Simulation summary

monoclinic As₂Te₃, gadolinium-for-arsenic substitution (GdAs), 4i Wyckoff site, 3 Te neighbours, mean distance 2.67 Å
functional: HSE
distance from the Gd atom to its nearest neighbour, Te (charge 0): 3.04 Å
displacement of the Gd atom from the lattice site (charge 0): 0.85 Å